crystal & case & theory & remark & result \\
\hline
a-Al$_{2}$O$_{3}$ (7.2 OH/nm²) & reaction C3H9Si* + H2O → C3H10OSi + H* at a full inhibitor layer of (dimethylamino)trimethylsilane (bound by SiMe3(NMe2) + H* → SiC3H9* + C2H7N; 2.7 per nm²), lateral cell area 1.11 nm², under 10 Pa of gas & transition-state theory on optB88-vdW//r²SCAN+rVV10 & r2SCAN+rVV10 missed its lab check on layers' densities and losses; a higher saddle may lie on the way; a lower path may exist; one patch of a glass that a learned potential made; the slab has a lower form; with estimated vibrations & log10(net TOF / s⁻¹) at 150 °C, without competing reactions -10.7; log10(net TOF / s⁻¹) at 250 °C, without competing reactions -8.6; log10(net TOF / s⁻¹) at 350 °C, without competing reactions -7.1; log10(net TOF / s⁻¹) at 450 °C, without competing reactions -6.0 \\
amorphous Si3N4 with 4.3 NH2 and 4.3 NH per nm² & reaction N-H* + MoCl5 → N-MoCl4* + HCl at a full inhibitor layer of acetylacetone (enol) (bound by Hacac + NH2* → C5H7O2* + NH3; 3.4 per nm²), less one molecule per cell,, 1.16 nm² cell, gas at 10 Pa & transition-state theory on HSE06-D3(BJ)//r²SCAN+rVV10 & not checked against measurements; from a constrained structure, not a true saddle; its edge-sharing tetrahedra may be unusually reactive; one patch of a glass that a learned potential made; the slab has a lower form; the true top may be higher; with estimated vibrations & log10(net TOF / s⁻¹) at 250 °C, without competing reactions -3.9; log10(net TOF / s⁻¹) at 400 °C, without competing reactions -3.4; log10(net TOF / s⁻¹) at 550 °C, without competing reactions -3.2 \\
clean Ru(0001) surface & reaction AlMe2(OiPr) → AlMe(OiPr)* + Me* (AlMe2(OiPr) = isopropoxodimethylaluminium) at a full inhibitor layer of aniline (bound by aniline → C6H6N* + ½ H2; 1.9 per nm²), less one molecule per cell,, lateral cell area 1.57 nm², under 10 Pa of gas & transition-state theory on optB88-vdW//r²SCAN+rVV10 & not checked against measurements; from a constrained structure, not a true saddle; the product can fall back, so it assumes a further step that takes 1 s; with estimated vibrations & log10(net TOF / s⁻¹) at 150 °C, without competing reactions 1.4; log10(net TOF / s⁻¹) at 250 °C, without competing reactions 1.1; log10(net TOF / s⁻¹) at 350 °C, without competing reactions 0.9 \\
methylated amorphous SiO2 (a model of SiOCH), with 2.8 Si-CH3 and 1.4 OH per nm² & reaction RuCpEt(CO)2 → Ru(C5H5)Et(CO)* + CO (RuCpEt(CO)2 = dicarbonyl(cyclopentadienyl)(ethyl)ruthenium) at a full inhibitor layer of acetic acid (bound by AcOH + OH* → C2H3O2* + H2O; 0.7 per nm²), 1.45 nm² cell, gas at 10 Pa & transition-state theory on HSE06-D3(BJ)//r²SCAN+rVV10 & not checked against measurements; from a constrained structure, not a true saddle; one patch of a glass that a learned potential made; the slab may have a lower form; with estimated vibrations & log10(net TOF / s⁻¹) at 150 °C, without competing reactions -21.9; log10(net TOF / s⁻¹) at 250 °C, without competing reactions -18.0; log10(net TOF / s⁻¹) at 350 °C, without competing reactions -15.4 \\
a-HfO$_{2}$ (6.7 OH/nm²) & reaction HfCp(NMe2)3 → Hf(C5H5)(NMe2)2* + NMe2* (HfCp(NMe2)3 = (cyclopentadienyl)tris(dimethylamido)hafnium), lateral cell area 1.19 nm², under 10 Pa of gas & transition-state theory on optB88-vdW//r²SCAN+rVV10 & r2SCAN+rVV10 missed its lab check on sticking probabilities; a higher saddle may lie on the way; includes a rearrangement of the surface; no saddle was found; one patch of a glass that a learned potential made; the path is probably at a poor site; the product can fall back, so it assumes a further step that takes 1 s; with estimated vibrations & log10(net TOF / s⁻¹) at 150 °C, without competing reactions -4.2; log10(net TOF / s⁻¹) at 250 °C, without competing reactions -6.8; log10(net TOF / s⁻¹) at 350 °C, without competing reactions -9.0; log10(net TOF / s⁻¹) at 450 °C, without competing reactions -10.6 \\
bare W(110) & reaction Mo(CO)6 → Mo(CO)5* + CO* at a full inhibitor layer of methanethiol (bound by MeSH → CH3S* + ½ H2; 8.1 per nm²), 1.48 nm² cell, gas at 10 Pa & transition-state theory on optB88-vdW//r²SCAN+rVV10 & not checked against measurements; a higher saddle may lie on the way; from a constrained structure, not a true saddle; other bonds change too; the inhibitors move aside, over an unknown barrier; the product can fall back, so it assumes a further step that takes 1 s; the top may be a constrained point on the way into the layer; with estimated vibrations & log10(net TOF / s⁻¹) at 150 °C, without competing reactions -35.0; log10(net TOF / s⁻¹) at 250 °C, without competing reactions -29.1; log10(net TOF / s⁻¹) at 350 °C, without competing reactions -26.7 \\
2×1 reconstruction of Si(100) with one OH and one H coadsorbed on each dimer and OH at the same end of every dimer in a row & reaction O-H* + MoO2Cl2 → O-MoO2Cl* + HCl, lateral cell area 1.18 nm², under 10 Pa of gas & transition-state theory on r²SCAN+rVV10 & this method missed its lab check on sticking probabilities & log10(net TOF / s⁻¹) at 150 °C, without competing reactions 2.2; log10(net TOF / s⁻¹) at 250 °C, without competing reactions 1.6; log10(net TOF / s⁻¹) at 350 °C, without competing reactions 1.1; log10(net TOF / s⁻¹) at 450 °C, without competing reactions 0.9 \\
clean (100)-oriented TiN surface & reaction BuNH2 → C4H10N* + H* (by C-H scission, on the surface's metal atoms; BuNH2 = butylamine), lateral cell area 1.16 nm², under 10 Pa of gas & transition-state theory on optB88-vdW//r²SCAN+rVV10 & r2SCAN+rVV10 missed its lab check on sticking probabilities; assumes that the H is carried off & log10(net TOF / s⁻¹) at 150 °C, without competing reactions -7.0; log10(net TOF / s⁻¹) at 250 °C, without competing reactions -5.1; log10(net TOF / s⁻¹) at 350 °C, without competing reactions -4.5; log10(net TOF / s⁻¹) at 450 °C, without competing reactions -4.0 \\
clean Cu(111) surface & reaction OctPO3H2 → C8H18O3P* + H* (by C-H scission; OctPO3H2 = octylphosphonic acid), lateral cell area 1.48 nm², under 10 Pa of gas & transition-state theory on optB88-vdW//r²SCAN+rVV10 & r2SCAN+rVV10 missed its lab check on sticking probabilities; assumes that the H is carried off; crowded by its periodic images; with estimated vibrations & log10(net TOF / s⁻¹) at 150 °C, without competing reactions -5.8; log10(net TOF / s⁻¹) at 250 °C, without competing reactions -2.4; log10(net TOF / s⁻¹) at 350 °C, without competing reactions -2.1; log10(net TOF / s⁻¹) at 450 °C, without competing reactions -2.2 \\
amorphous WO$_{3}$ surface bearing 4.1 OH groups per square nanometer, a model of the native oxide on W metal & reaction O-H* + MoO2Cl2 → O-MoO2Cl* + HCl at a full inhibitor layer of acetic acid (bound by AcOH + OH* → C2H3O2* + H2O; 3.4 per nm²), lateral cell area 1.46 nm², under 10 Pa of gas & transition-state theory on ωB97M-V//r²SCAN+rVV10 & not checked against measurements; an unconfirmed saddle; one patch of a glass that a learned potential made; with estimated vibrations & log10(net TOF / s⁻¹) at 250 °C, without competing reactions -5.6; log10(net TOF / s⁻¹) at 400 °C, without competing reactions -4.6; log10(net TOF / s⁻¹) at 550 °C, without competing reactions -3.8 \\